Calculated properties

Task: estimate the PBEsol result for zinc blende Si₀.₅Ge₀.₅.
Answer: volume 21.2 Å³/atom

Task: estimate the HSE06@PBE result for tantalum-site niobium (Nb_Ta) in barium cadmium tantalate [No. 164] (1-in-4 replacement).
Answer: theoretical widest gap near the Fermi level 5.084 eV and theoretical gap between filled and empty levels 5.084 eV

Q: What does PET-MAD-S 1.6 (machine-learned potential) give for germanium-site aluminum (Al_Ge) in tetragonal germanium oxide (1-in-8 replacement)?
A: The substitution energy is -2.00 eV.

Q: What does PBE give for L11 PtPd?
A: The volume is 15.4 Å³/atom.

Task: estimate the PBEsol result for PtPdSi [No. 12].
Answer: density of states within about 0.2 eV of the Fermi level 0.312 states/eV per atom

Q: What does PBE give for Sn substituting for As in Cu3AsSe4 [I-42m] (1 in 4)?
A: The lattice constant a is 5.650 Å, the lattice constant c is 11.26 Å, the mean distance from the doped site to its 4 nearest neighbours is 2.605 Å and the change in volume per atom is 0.967 %.

Task: estimate the MACE-MPA-0 (machine-learned potential) result for ordered TaAs₀.₅P₀.₅ [No. 44].
Answer: shear modulus (Hill average) 122.0 GPa and Young's modulus (Hill average) 304.5 GPa

Task: estimate the LDA result for a (100)-oriented surface of Zr₃Ga₂ [No. 127] (7.3 Å thick).
Answer: density of states within about 0.2 eV of the Fermi level 1.431 states/eV per atom

Q: What does r2SCAN+SOC give for a (112̄0)-oriented surface of ZrWC₂ [No. 187] (7.7 Å thick) (remark: doubtful: it includes the strain energy of another functional's geometry)?
A: The surface energy is 3.41 J/m2.

Q: What does rSCAN give for Cu₄SnN₄ [No. 215] (remark: doubtful: it includes the strain energy of another functional's geometry)?
A: The energy of formation is 0.74 eV/atom.

Q: What does LDA give for the neutral cadmium vacancy (V_Cd) (site 5 of 5) in ordered Mg₀.₃₇₅Cd₀.₆₂₅Se₀.₂₅Te₀.₇₅ [No. 160] (vs. pure elements, 48 atoms/cell)?
A: The defect formation energy is 3.20 eV.

Q: What does PBEsol give for Co₃Al₂Fe [No. 164] (remark: doubtful: it includes the strain energy of another functional's geometry)?
A: The energy of formation is -0.39 eV/atom.

Task: estimate the revTPSS result for a (112̄0)-oriented surface of lithium cobaltate [No. 186] (7.1 Å thick).
Answer: ionization energy 4.45 eV

Experimentally, VO2 (P21/c) has a work function of 4.81 eV.
Task: estimate the LDA result for a (100)-oriented surface of rutile vanadium dioxide (4.5 Å thick).
Answer: work function 5.53 eV

Q: What does PBE give for a two-dimensional crystal of Ga₃Se₂S?
A: The electron affinity is 3.99 eV.

Task: estimate the PBE result for indium-site cadmium (Cd_In) in InGaScSb₃ [No. 107] (1-in-5 replacement).
Answer: density of states within about 0.4 eV of the Fermi level 0.481 states/eV per atom

Q: What does PBEsol give for a neutral gallium interstitial (Gaᵢ) in ordered Ga₀.₅Al₀.₅N [No. 8] (48-atom simulation cell)?
A: The net spin moment of the cell is 1 μB and the largest spin moment on one atom is 0.210 μB.

Task: estimate the PBEsol+D3 result for CdHg3Se4 [P-42m] (under -0.5% of biaxial strain in the (001) plane).
Answer: theoretical gap between filled and empty levels 0.000 eV

Q: What does PBEsol give for a (010)-oriented surface of Ti₃MoN₂ [No. 44] (8.3 Å thick)?
A: The work function is 3.65 eV.

Q: What does LDA give for a sheet of WTe2 [Pmn21] (1 layer)?
A: The density of states within about 0.2 eV of the Fermi level is 0.179 states/eV per atom.

Q: What does r2SCAN give for C49 zirconium disilicide?
A: The density of states within about 0.2 eV of the Fermi level is 0.214 states/eV per atom.

Task: estimate the SevenNet-0 (machine-learned potential) result for the neutral oxygen vacancy (V_O) (site 1 of 2) in KBa₂Nb₃O₉ [No. 164] (vs. pure elements, 30 atoms/cell).
Answer: defect formation energy 5.62 eV

Q: What does PET-MAD-S 1.6+D3(BJ) (machine-learned potential) give for the (110) surface of 3C-SiC [F-43m] (13.9 Å film, hydrogen-capped)?
A: The surface energy relative to the bulk and H2 molecules is 0.271 J/m².

Task: estimate the HSE06@PBE result for GeSi₂N₄ [No. 11].
Answer: theoretical band gap 5.00 eV